DFT results

Task: estimate the r2SCAN result for delta-TaNi3 (under biaxial strain of -1% in the (001) plane).
Answer: D(E) averaged from about 0.2 eV below to about 0.2 eV above EF 0.576 states/eV per atom, strain-induced change in total energy 3.142 meV atom⁻¹ and average in-plane stress (tensile positive) -4.077 GPa

Task: estimate the WC result for Mg5Zr4 in I4/mmm, no. 139 (under biaxial strain of +2% in the (110) plane).
Answer: D(E) averaged from about 0.2 eV below to about 0.2 eV above EF 0.731 states/eV per atom

Q: What does r2SCAN give for VRh in Cmmm, no. 65 (-0.75% [010] uniaxial strain)?
A: The D(E) averaged from about 0.2 eV below to about 0.2 eV above EF is 0.613 states/eV per atom, the average vF is 3.064 10⁵ m/s, the strain-induced change in total energy is 0.678 meV atom⁻¹ and the uniaxial tensile stress (negative in compression) is -1.866 GPa.

Task: estimate the HSE06 result for Cr3Au in Pm-3n, no. 223.
Answer: D(E) averaged from about 0.2 eV below to about 0.2 eV above EF 0.695 states/eV per atom

Q: What does LDA give for Co5Al4Sn in P4/mmm?
A: The D(E) averaged from about 0.2 eV below to about 0.2 eV above EF is 0.474 states/eV per atom.

Q: What does SOGGA11 give for Co2AgNi in P4/mmm, no. 123?
A: The D(E) averaged from about 0.2 eV below to about 0.2 eV above EF is 1.643 states/eV per atom, the spin polarization near the Fermi level is -79.61 %, the maximum local spin moment is 1.786 μ_B, the magnetocrystalline anisotropy energy (MAE, easy axis positive) is 0.125 meV atom⁻¹, the E_MCA/V (easy axis positive) is 1.512 MJ/m³ and the μ_orb of the most magnetic element is 0.127 μ_B.

Task: estimate the WC result for beta′-TaRu (under biaxial strain of -1% in the (100) plane).
Answer: D(E) averaged from about 0.2 eV below to about 0.2 eV above EF 1.007 states/eV per atom and average vF 4.768 10⁵ m/s

Q: What does HSE06 give for B19 WIr in Pmma (+2.4% uniaxial strain along [001], other dimensions held)?
A: The D(E) averaged from about 0.2 eV below to about 0.2 eV above EF is 0.518 states/eV per atom, the strain-induced change in total energy is 16.91 meV atom⁻¹ and the uniaxial tensile stress (negative in compression) is 14.68 GPa.